A neutral Pd antisite on the Si site (Pd_Si) (site 3 of 4) in monoclinic hafnium palladium nickel silicide Hf2PdNiSi4 (No. 6) (32 atoms per supercell) was studied in HISS, where its DOS within ~0.4 eV of EF equals 0.344 states/eV per atom.